formula; symmetry; method; computed band gap [eV]
Ti16Sn8O47Se; Cm; r2SCANh; 1.78
LiCd2InS4; Pmn21; HSE06; 2.78
BiGa7Nb8O32; Cm; r2SCANh; 3.66
P4O7S; P-1; r2SCAN+rVV10; 4.30